Compound	Symmetry	Theory	me* [m_e]
Al2BiP	I-42d	r2SCAN+rVV10	0.35